Within SevenNet-l3i5 (machine-learned potential), the neutral As vacancy (V_As) in BiSc4AsSe2 in P2/m (vs. pure elements, 32 atoms/cell) is found to have a formation energy E_f of 3.5 eV.
Within r2SCAN+SOC, the neutral Pd vacancy (V_Pd) in PdRhLaSi2 in I-4m2 (vs. pure elements, 25 atoms/cell) (remark: doubtful: it includes the strain energy of another functional's geometry) is found to have a formation energy E_f of 2.1 eV.
Within r2SCAN-L, a neutral Ir interstitial in YIr6Ge3Si in P-6m2 (33-atom cell, from the pure elements) (remark: doubtful: it includes the strain energy of another functional's geometry) is found to have a formation energy E_f of 4.3 eV.
Within r2SCAN+D3(BJ), neutral antisite Se on the Te sublattice (Se_Te) (site 4 of 4) in Ga5In3Te4Se4 in Pm (vs. pure elements, 32 atoms/cell) is found to have a formation energy E_f of -0.4 eV.
The neutral As vacancy (V_As) in Au4SrAs2 in P4_2/mnm (vs. pure elements, 28 atoms/cell) was studied in GAM (remark: doubtful: it includes the strain energy of another functional's geometry), where its formation energy E_f equals -0.1 eV.
A neutral C self-interstitial (C_i) in Ti2Hf5C7 in P-1 (vs. pure elements, 42 atoms/cell) was studied in r2SCAN+SOC (remark: doubtful: it includes the strain energy of another functional's geometry), where its formation energy E_f equals 2.7 eV.
Within SevenNet-0 (machine-learned potential), the neutral Y vacancy (V_Y) in CuNiY in Pmma (vs. pure elements, 24 atoms/cell) (remark: doubtful: it relaxed to a cell whose proportions differ from the given one's by over 8%) is found to have a formation energy E_f of 3.1 eV.
Within rev-vdW-DF2, a neutral interstitial H atom (H_i) in SnPbSTe in P-1 (vs. pure elements, 32 atoms/cell) (remark: doubtful: it includes the strain energy of another functional's geometry) is found to have a formation energy E_f of 1.1 eV.
The neutral Te vacancy (V_Te) (next to 3 La, 2 Sc and 1 Y) in ScY2La3Te6 in C2/m (vs. pure elements, 36 atoms/cell) was studied in HSE06 (remark: doubtful: it includes the strain energy of another functional's geometry), where its formation energy E_f equals 3.9 eV.
A neutral Bi-on-Ca antisite in CaCuBi in P31m (27-atom cell, from the pure elements) was studied in PET-OMat-S (machine-learned potential), where its formation energy E_f equals 2.5 eV.
Within MACE-MPA-0+D3(BJ) (machine-learned potential), the neutral N vacancy (V_N) (next to 1 Sc and 5 Y) in GaSc2Y3N6 in Cm (vs. pure elements, 36 atoms/cell) is found to have a formation energy E_f of 3.1 eV.
Within OFR2, a neutral Co self-interstitial (Co_i) in HfCoF6 in Fm-3m (vs. pure elements, 32 atoms/cell) (remark: doubtful: it includes the strain energy of another functional's geometry) is found to have a formation energy E_f of 3.7 eV.
Within r2SCAN+rVV10, the neutral Zn vacancy (V_Zn) (site 3 of 7) in Zn7MgS5Se3 in P3m1 (vs. pure elements, 48 atoms/cell) is found to have a formation energy E_f of 4.5 eV.
A neutral Mn-on-Rh antisite (8-fold site) in Ti2MnRh2CuGa2 in P-4m2 (32-atom cell, from the pure elements) was studied in HSE06 (remark: doubtful: it includes the strain energy of another functional's geometry), where its formation energy E_f equals 3.3 eV.
Within N12, neutral antisite Sn on the Se sublattice (Sn_Se) (site 2 of 3) in SnHf3Se8 in P2/m (vs. pure elements, 24 atoms/cell) (remark: doubtful: it includes the strain energy of another functional's geometry) is found to have a formation energy E_f of 0.9 eV.
Within r²SCAN, the neutral Ru vacancy (V_Ru) in RuLa2Si in R3m (vs. pure elements, 28 atoms/cell) is found to have a formation energy E_f of 1.7 eV.
Within r²SCAN, neutral antisite Sb on the Pd sublattice (Sb_Pd) in Pd2ZrSb in P6_3/mmc (vs. pure elements, 32 atoms/cell) is found to have a formation energy E_f of 2.3 eV.
Within vdW-DF3-opt2, a neutral Sn vacancy (next to 8 Ag and 4 Cu) in NiAg5Cu6Sn4 in Pm (32-atom cell, from the pure elements) (remark: doubtful: it includes the strain energy of another functional's geometry) is found to have a formation energy E_f of 0.7 eV.
Within HSE06, a neutral Ti vacancy in Ti2NbAl3 in Cmmm (36-atom cell, from the pure elements) (remark: doubtful: it includes the strain energy of another functional's geometry) is found to have a formation energy E_f of 2.5 eV.
Neutral antisite In on the Al sublattice (In_Al) in AlIn3As4 in P3m1 (vs. pure elements, 32 atoms/cell) was studied in LDA (remark: doubtful: it includes the strain energy of another functional's geometry), where its formation energy E_f equals 0.3 eV.
Within PET-OMat-S (machine-learned potential), the neutral Si vacancy (V_Si) in AlAgSiTe4 in I-4 (vs. pure elements, 35 atoms/cell) is found to have a formation energy E_f of 2.2 eV.
Within r2SCAN+D3(BJ), the neutral O vacancy (V_O) (3-fold site) in caesium zirconate in Cmcm (vs. pure elements, 36 atoms/cell) is found to have a formation energy E_f of 6.1 eV.
Within r2SCAN+SOC, neutral antisite Al on the Rh sublattice (Al_Rh) in Al3PdRh2Hf3 in P31m (vs. pure elements, 27 atoms/cell) (remark: doubtful: it includes the strain energy of another functional's geometry) is found to have a formation energy E_f of 1.5 eV.
The neutral Te vacancy (V_Te) in Ag2SrTe2 in I4/mmm (vs. pure elements, 25 atoms/cell) was studied in SCAN+rVV10, where its formation energy E_f equals 1.9 eV.